Simulation summary

At the r²SCAN+rVV10 level, GaTe (gallium monotelluride) in R$\bar{3}$m (evaluated at temperature T = 600 K) shows a third-order force as a percentage of the second-order force for classical thermal displacements of 26, a 100 × τ$_{4ph}$⁻¹/τ$_{total}$⁻¹ for heat-carrying modes of 20 and a percentage contribution of tunneling to thermal conductivity of 1.